DFT results

[GGA-PBEsol] H1 Se2 Y1, neutral Se vacancy (V_{Se}) (4-fold site) in a sheet, 32-site supercell: E_vac − E_F = 4.29 eV
[HSE06 hybrid DFT] Ba1 Ga4 Ir2 Pd1 (space group R-3m), neutral Ga vacancy (V_{Ga}) (13-fold site), 32-site supercell, all Δμ = 0 relative to the elemental phases (remark: doubtful: it includes the strain energy of another functional's geometry): defect formation enthalpy ΔH_f = 2.26 eV
[HSE06 hybrid DFT] AlNbO4 (space group C2/c), (010) surface, 10.1 Å film: CBM depth below vacuum = 3.54 eV
[r2SCAN meta-GGA] Ba1 Ge2 Pd1 Si1 (space group I4mm): heat of formation = -0.55 eV per atom
[PET-MAD-S 1.6 (machine-learned potential)] Ge1 Nb1 Ni1(100) (space group Pnma), thickness t = 12.5 Å: surface energy σ = 2.73 J/m^2
[GGA-PBEsol] As2 Os3 (space group P-3m1): near-Fermi-level density of states (DOS, window half-width ≈ 0.4 eV) = 0.699 states/eV per atom
[r2SCAN meta-GGA] Fe1 O4 Ti1 (space group I-4m2): a = 3.782 angstrom, c-axis length = 9.235 angstrom
[OFR2] Ag2 Al1 (space group P4/nmm) (remark: doubtful): near-Fermi-level density of states (DOS, window half-width ≈ 0.2 eV) = 0.303 states/eV per atom